AgH4SbO4 (space group P2/m) (on the lattice of AgH4AsO4) was studied in DFT (LDA), where its hole mass (harmonic mean over directions) equals 1.361 m_e.
Within GFN1-xTB (tight binding), hexagonal GeSi$_4$C$_7$ (space group No. 174) (remark: doubtful: it relaxed to a cell whose proportions differ from the given one's by over 8%) is found to have a hole mass (harmonic mean over directions) of 0.621 m_e.